compound & symmetry & case & experiment & theory & remark & result \\
\hline
K$_{2}$Mg$_{2}$PBi & #99 & - & - & DFT (PBEsol) & doubtful & mean electronic dielectric constant ε$_{∞}$ 8.528; directionally averaged lattice thermal conductivity κ$_{L}$ at room temperature 1.947 W/mK; κ$_{L}$ (⊥ c, 300 K) 2.433 W/mK; c-axis lattice thermal conductivity at room temperature 0.975 W/mK; lattice thermal conductivity (κ$_{xx}$ + κ$_{yy}$ + κ$_{zz}$)/3 at room temperature with one isotope per element 1.960 W/mK; direction-averaged n(0) 2.920 \\
Sr$_{2}$Pb & #225 & - & - & HLE16 & doubtful & mean electronic dielectric constant ε$_{∞}$ 10.27; direction-averaged n(0) 3.204 \\
Mg$_{2}$AgInSe$_{4}$ & #121 & 2 GPa & - & r²SCAN+D4 & - & mean electronic dielectric constant ε$_{∞}$ 5.603; direction-averaged n(0) 2.367 \\
MgTiN$_{2}$ & #59 & - & - & DFT (PBEsol) & doubtful & mean electronic dielectric constant ε$_{∞}$ 10.13; direction-averaged n(0) 3.183 \\
Au$_{2}$AsPS$_{8}$ & #5 & - & - & r2SCAN meta-GGA & doubtful & mean electronic dielectric constant ε$_{∞}$ 7.700; direction-averaged n(0) 2.775 \\
Ag$_{2}$HgBr$_{2}$I$_{2}$ & #1 & (010)-plane biaxial strain: -0.75% & - & DFT (PBEsol) & doubtful & mean electronic dielectric constant ε$_{∞}$ 5.542; direction-averaged n(0) 2.354 \\
LiNaAg2I4 & I-42m & - & - & DFT (PBEsol) & - & mean electronic dielectric constant ε$_{∞}$ 4.013; direction-averaged n(0) 2.003; linear birefringence (e-ray index minus o-ray index) -0.081 \\
MgCdZnSe$_{2}$S & #1 & - & - & r2SCAN meta-GGA & - & mean electronic dielectric constant ε$_{∞}$ 5.323; direction-averaged n(0) 2.307 \\
LiBeBi & P63mc & - & - & HLE16 & doubtful & mean electronic dielectric constant ε$_{∞}$ 16.96; direction-averaged n(0) 4.119 \\
K$_{3}$Al$_{2}$GaSb$_{3}$H$_{3}$ & #8 & - & - & r²SCAN+D4 & - & mean electronic dielectric constant ε$_{∞}$ 6.548; direction-averaged n(0) 2.559 \\
BaSrNb4O12 & P2/m & - & Ba0.5Sr0.5Nb2O6 (alloy, P4bm): refractive index 2.2734 (single crystal, at 632.8 nm, along c, 298 K) & DFT (PBEsol) & - & mean electronic dielectric constant ε$_{∞}$ 5.310; direction-averaged n(0) 2.304 \\
NaCa2AgBr6 & R3 & - & - & DFT (PBEsol) & - & mean electronic dielectric constant ε$_{∞}$ 3.535; direction-averaged n(0) 1.880; linear birefringence (e-ray index minus o-ray index) -0.001 \\
SnSiGe$_{4}$N$_{8}$ & #6 & - & - & r2SCAN meta-GGA & - & mean electronic dielectric constant ε$_{∞}$ 4.876; direction-averaged n(0) 2.208 \\
Sr$_{2}$IrH$_{5}$ & #107 & - & - & SOGGA & doubtful & mean electronic dielectric constant ε$_{∞}$ 8.259; direction-averaged n(0) 2.874 \\
Cs2AgRhCl6 & P-3m1 & - & - & AM05 & - & mean electronic dielectric constant ε$_{∞}$ 3.324; direction-averaged n(0) 1.823 \\
Rb2HfCl6 & R-3 & - & - & SG4 & - & mean electronic dielectric constant ε$_{∞}$ 2.842; direction-averaged n(0) 1.686; linear birefringence (e-ray index minus o-ray index) 0.000 \\